First-principles data

Q: What does HSE06 ΔSCF on r2SCAN+rVV10 geometries give for a Hf atom (bonded to 4 Br, and to 2 O of the surface) of intact adsorbed HfBr4 on HfO<sub>2</sub>(-111) (monoclinic, hydroxylated, 2.3 terminal OH nm⁻² + 2.3 bridging OH nm⁻²) (0.76 nm⁻² coverage) (remark: its lab check passed, but had no case like this; at best metastable, as a reacted form is lower; a bond of the surface opens; less sure for a transition metal in a compound)?
A: The core-level Hf 4f7/2 binding-energy shift (relative to the substrate's own line) is 0.82 eV.